{"compound": "Nb2WMo8", "space_group": "#12", "method": "GGA-PBEsol", "density of states within about 0.4 eV of the Fermi level [states/eV per atom]": 0.537}
{"compound": "SrZrPI", "space_group": "R3m", "system": "(11-20) surface, 8.1 Å film", "method": "HSE", "remark": "doubtful", "ionization potential [eV]": 2.37}
{"compound": "Nb2WRuO8", "space_group": "#65", "system": "(010) slab, d_slab = 6.9 Å", "method": "DFT-LDA", "density of states within about 0.2 eV of the Fermi level [states/eV per atom]": 0.468}
{"compound": "Nb2CSe2", "system": "P_C in a sheet, 1 out of 9", "method": "HISS", "remark": "doubtful: the cells may differ in a second way, such as a distortion that only some of them made, so their differences needn't come from the stated change", "work function [eV]": 5.13}